Calculated properties

YSc3 (space group No. 187) / r2SCAN meta-GGA / small-sphere absorption in water over the 400–700 nm range 19 μm²/μm³ / small-sphere absorption in water over the 700–1350 nm range 5.7 μm²/μm³
Sc3NiAl3Ge2 (space group No. 189) / r2SCAN meta-GGA / small-sphere absorption in water over the 400–700 nm range 12 μm²/μm³ / small-sphere absorption in water over the 700–1350 nm range 4.3 μm²/μm³
Ba2GaSnN (space group No. 11) / r2SCAN+rVV10 / small-sphere absorption in water over the 400–700 nm range 15 μm²/μm³ / small-sphere absorption in water over the 700–1350 nm range 4.6 μm²/μm³
Sc4Rh3Al (space group No. 123) / r2SCAN meta-GGA / small-sphere absorption in water over the 400–700 nm range 19 μm²/μm³ / small-sphere absorption in water over the 700–1350 nm range 6.7 μm²/μm³
Zn2Ga6Al3 (space group No. 166) / r2SCAN meta-GGA / small-sphere absorption in water over the 400–700 nm range 2.7 μm²/μm³ / small-sphere absorption in water over the 700–1350 nm range 0.78 μm²/μm³
Sc3Ni2Ag3 (space group No. 189) / r2SCAN meta-GGA / small-sphere absorption in water over the 400–700 nm range 20 μm²/μm³ / small-sphere absorption in water over the 700–1350 nm range 5.9 μm²/μm³
Sr2AuSi (space group Amm2) / r2SCAN meta-GGA / small-sphere absorption in water over the 400–700 nm range 20 μm²/μm³ / small-sphere absorption in water over the 700–1350 nm range 7.0 μm²/μm³
YPt2In3 (space group No. 191) / r2SCAN meta-GGA / small-sphere absorption in water over the 400–700 nm range 18 μm²/μm³ / small-sphere absorption in water over the 700–1350 nm range 7.9 μm²/μm³